DFT results

When Ru-adsorbed fcc Rh(111), 1 Ru atom per simulation cell (100 Å² surface cell) is calculated with r2SCAN, the mean Rh-Ru bond length between added atoms and substrate is 2.34 Å.